Simulation summary

Crystal	Space group	Method	Remark	Result	experiment
rhombohedral Ge₇STe₆	#166	r2SCAN	-	density 6.077 g/cm³; average nearest-neighbor distance 2.931 Å; lattice parameter a 4.168 Å; length of lattice vector c 71.17 Å; mean distance between the germanium site and the 6 closest atoms 2.945 Å	-
SnMo2S3Se3	P3m1	r2SCAN+D3(BJ)	-	density 5.737 g/cm³; average nearest-neighbor distance 2.512 Å; lattice parameter a 3.375 Å; length of lattice vector c 18.89 Å; mean distance between the tin site and the 6 closest atoms 2.597 Å	-
hexagonal Ag₃Sn	#194	r2SCAN	-	density 9.723 g/cm³; average nearest-neighbor distance 2.957 Å; lattice parameter a 6.017 Å; length of lattice vector c 4.819 Å; shortest interatomic distance involving Sn 2.992 Å	a = 2.98 Å (hcp); Ag3Sn (Pmmn): density 9.83 g/cm³ (aged filings)
tetragonal Sc₂MoO₆	#121	PBEsol	-	density 4.327 g/cm³; average nearest-neighbor distance 1.926 Å; lattice parameter a 3.858 Å; length of lattice vector c 14.54 Å; mean distance between the scandium site and the 6 closest atoms 2.124 Å	-
Sr4CoAg3	R-3m	r2SCAN	not the ground state	density 5.218 g/cm³; average nearest-neighbor distance 3.327 Å; lattice parameter a 5.484 Å; length of lattice vector c 26.87 Å; mean distance between the cobalt site and the 8 closest atoms 3.347 Å	-
tetragonal Mn₃FePd₂	#123	PBEsol	-	density 9.226 g/cm³; average nearest-neighbor distance 2.540 Å; lattice parameter a 2.816 Å; length of lattice vector c 9.836 Å; mean distance between the palladium site and the 14 closest atoms 2.805 Å	-
RbK7O4	Imm2	r2SCAN	-	density 2.230 g/cm³; average nearest-neighbor distance 2.657 Å; lattice parameter a 8.470 Å; unit-cell parameter b 8.534 Å; length of lattice vector c 8.720 Å; mean distance between the rubidium site and the 3 closest atoms 2.771 Å	-
SnReS4	C2/m	r2SCAN+rVV10	-	density 5.607 g/cm³; average nearest-neighbor distance 2.446 Å; lattice parameter a 12.95 Å; unit-cell parameter b 3.578 Å; length of lattice vector c 6.327 Å; angle β between the conventional lattice vectors a and c 119.0 °	-
tetragonal Fe₇Ga	#139	r2SCAN	-	density 8.053 g/cm³; average nearest-neighbor distance 2.473 Å; lattice parameter a 4.064 Å; length of lattice vector c 11.50 Å; mean distance between the gallium site and the 14 closest atoms 2.665 Å	-
hexagonal LaErNi₄Ga₂	#187	PBEsol	-	density 8.419 g/cm³; average nearest-neighbor distance 2.504 Å; lattice parameter a 4.119 Å; length of lattice vector c 9.135 Å; mean distance between the erbium site and the 14 closest atoms 3.021 Å	-
CoPd3Ni	Cm	PBEsol	-	density 11.10 g/cm³; average nearest-neighbor distance 2.589 Å; lattice parameter a 8.331 Å; unit-cell parameter b 3.728 Å; length of lattice vector c 5.862 Å; angle β between the conventional lattice vectors a and c 134.1 °	-
rhombohedral In₆BAs₇	#160	r2SCAN	-	density 5.477 g/cm³; average nearest-neighbor distance 2.524 Å; lattice parameter a 4.212 Å; length of lattice vector c 72.47 Å; mean distance between the indium site and the 4 closest atoms 2.616 Å	-
triclinic Hg₄SSeTe₂	#1	r2SCAN	-	density 7.682 g/cm³; average nearest-neighbor distance 2.663 Å; lattice parameter a 7.731 Å; unit-cell parameter b 7.733 Å; length of lattice vector c 8.952 Å	-
orthorhombic Al₃S₄	#65	r2SCAN	-	density 2.831 g/cm³; average nearest-neighbor distance 2.423 Å; lattice parameter a 7.146 Å; unit-cell parameter b 9.804 Å; length of lattice vector c 3.503 Å; mean distance between the aluminum site and the 6 closest atoms 2.461 Å	-
tetragonal CaAgBi	#129	r2SCAN	-	density 7.345 g/cm³; average nearest-neighbor distance 3.091 Å; lattice parameter a 4.649 Å; length of lattice vector c 7.467 Å; mean distance between the silver site and the 12 closest atoms 3.184 Å	-
Ta3W4	I4/mmm	r2SCAN	-	density 18.20 g/cm³; average nearest-neighbor distance 2.767 Å; lattice parameter a 3.216 Å; length of lattice vector c 22.55 Å; average distance from the W site to its first coordination shell 2.899 Å	-